First-principles data

With transition-state theory on rev-vdW-DF2//r2SCAN+rVV10 (no better than guessing on published processes), we obtain for the initial uptake of MoCl5 after the inhibitor aniline (100 Pa; a full layer wherever it stays) on bare Mo(110) versus amorphous SiO2 with 4.1 F per nm² (under 10 Pa of precursor) (remark: this method missed its lab check on sticking probabilities; first steps on ideal surfaces, not a film's selectivity; one patch of a glass that a learned potential made; the limits are for a further step that takes 1 s or no time; the slab has a lower form; this approach missed its lab check on selectivity) a lower limit of log10 of the uptake rate on Mo(110) over that on fluorinated SiO2 (250 °C) of 8.7, a lower limit of log10 of the uptake rate on Mo(110) over that on fluorinated SiO2 (400 °C) of 6.7, a lower limit of log10 of the uptake rate on Mo(110) over that on fluorinated SiO2 (550 °C) of 5.5, a upper limit of log10 of the uptake rate on Mo(110) over that on fluorinated SiO2 (250 °C) of 15.2, a upper limit of log10 of the uptake rate on Mo(110) over that on fluorinated SiO2 (400 °C) of 12.5 and a upper limit of log10 of the uptake rate on Mo(110) over that on fluorinated SiO2 (550 °C) of 12.6.